DFT results

According to MACE-MPA-0 (machine-learned potential), the neutral Vac_Si defect (site 6 of 9) in Ge5Si9 [P1] (Ge-rich environment, 28 atoms per supercell) has a formation energy E_f of 2.2 eV.
According to PBEsol, the neutral Al_i defect in InAl5Sb6 [C222] (relative to the pure elements, supercell of 24 atoms) has a formation energy E_f of 2.0 eV.
At the PBEsol level, the neutral Al_Ti defect in TiCuAl2 [P4/mmm] (relative to the pure elements, supercell of 32 atoms) shows a formation energy E_f of 0.4 eV.
According to MACE-MPA-0+D3(BJ) (machine-learned potential), the neutral Vac_In defect in wurtzite indium nitride (In-rich environment, 36 atoms per supercell) has a formation energy E_f of 4.8 eV.
According to PBEsol, a neutral Li-on-P antisite in Li4BaP2 [I41/amd] (28-atom cell, from the pure elements) has a formation energy E_f of 3.9 eV.
At the PET-OMat-S (machine-learned potential) level, the neutral As_i defect in InAlPAs [R3m] (28-atom supercell, -1.5% in-plane biaxial strain, (0001)-oriented in the ordered crystal's frame, pure-element reservoirs) shows a formation energy E_f of 2.6 eV.
At the PW91 level, the neutral Vac_Hg defect (site 2 of 3) in Cd3Hg3Se2Te4 [P3m1] (relative to the pure elements, supercell of 36 atoms) (remark: doubtful: it includes the strain energy of another functional's geometry) shows a formation energy E_f of 2.4 eV.
At the MACE-MPA-0 (machine-learned potential) level, the neutral Pb_Te defect in SnPbSeTe [P4/nmm] (relative to the pure elements, supercell of 32 atoms) (remark: doubtful: it includes the strain energy of another functional's geometry) shows a formation energy E_f of 1.4 eV.